Q: What does PBEsol give for a CdNa2GeO4(100) slab (I-4, No. 82) (film 10.3 angstroms in thickness)?
A: The electron affinity is 4.34 eV.